Calculations on HfZrRh2Cu2In2 in P-4m2 with r2SCAN yield a mean Bader effective charge QB of Hf of 1.63 e, a mean Bader effective charge QB of Zr of 1.59 e, a mean Bader effective charge QB of Rh of -1.36 e, a mean Bader effective charge QB of Cu of -0.45 e and a mean Bader effective charge QB of In of 0.20 e.
Calculations on AlTc4Ti in Cmmm with r2SCAN yield a mean Bader effective charge QB of Ti of 1.34 e, a mean Bader effective charge QB of Tc of -0.73 e and a mean Bader effective charge QB of Al of 1.59 e.
With r2SCAN, we obtain for PdAu2O4 in P4/ncc a mean Bader effective charge QB of Pd of 1.03 e, a mean Bader effective charge QB of Au of 1.19 e and a mean Bader effective charge QB of O of -0.85 e.
With r2SCAN, we obtain for Ni2YGe2 in I4/mmm a mean Bader effective charge QB of Y of 1.74 e, a mean Bader effective charge QB of Ni of -0.37 e and a mean Bader effective charge QB of Ge of -0.50 e.
Calculations on Ca6N3Br2Cl in P-3m1 with r2SCAN yield a mean Bader effective charge QB of Ca of 1.44 e, a mean Bader effective charge QB of N of -2.03 e, a mean Bader effective charge QB of Br of -0.85 e and a mean Bader effective charge QB of Cl of -0.87 e.
With r2SCAN, we obtain for Au6SrSi in R-3m a mean Bader effective charge QB of Sr of 1.55 e, a mean Bader effective charge QB of Au of -0.46 e and a mean Bader effective charge QB of Si of 1.18 e.
Calculations on ZnCdPbO4 in Imma with r2SCAN yield a mean Bader effective charge QB of Pb of 2.06 e, a mean Bader effective charge QB of Cd of 1.28 e, a mean Bader effective charge QB of Zn of 1.35 e and a mean Bader effective charge QB of O of -1.17 e.
Calculations on Ba2Zn3Si4 in C2/m with r2SCAN yield a mean Bader effective charge QB of Ba of 1.20 e, a mean Bader effective charge QB of Zn of 0.11 e and a mean Bader effective charge QB of Si of -0.68 e.
With r2SCAN, we obtain for SrLaY2Ru in P4/mmm a mean Bader effective charge QB of Sr of 0.97 e, a mean Bader effective charge QB of La of 0.70 e, a mean Bader effective charge QB of Y of 0.67 e and a mean Bader effective charge QB of Ru of -3.03 e.
With r2SCAN, we obtain for SnMo5V6 in Immm a mean Bader effective charge QB of V of 0.66 e, a mean Bader effective charge QB of Mo of -0.63 e and a mean Bader effective charge QB of Sn of -0.78 e.
With r2SCAN, we obtain for Sr5Si3 in I4/mcm a mean Bader effective charge QB of Sr of 1.26 e and a mean Bader effective charge QB of Si of -2.10 e.
With r2SCAN, we obtain for VCu3Te3Se in R3m a mean Bader effective charge QB of Cu of 0.22 e, a mean Bader effective charge QB of V of 1.21 e, a mean Bader effective charge QB of Te of -0.40 e and a mean Bader effective charge QB of Se of -0.67 e.
Calculations on ZnAc6Si2S14 in P3 with r2SCAN+rVV10 yield a mean Bader effective charge QB of Zn of 0.88 e, a mean Bader effective charge QB of Ac of 2.10 e, a mean Bader effective charge QB of Si of 2.71 e and a mean Bader effective charge QB of S of -1.35 e.
With r2SCAN, we obtain for MoV2Ti6 in P-1 a mean Bader effective charge QB of Ti of 0.53 e, a mean Bader effective charge QB of V of -0.74 e and a mean Bader effective charge QB of Mo of -1.68 e.
Calculations on IrMgLa2O6 in R-3 with r2SCAN yield a mean Bader effective charge QB of La of 2.14 e, a mean Bader effective charge QB of Mg of 1.76 e, a mean Bader effective charge QB of Ir of 1.71 e and a mean Bader effective charge QB of O of -1.29 e.
With r2SCAN, we obtain for Sc6SiBi2 in P-62m a mean Bader effective charge QB of Sc of 1.24 e, a mean Bader effective charge QB of Si of -3.09 e and a mean Bader effective charge QB of Bi of -2.16 e.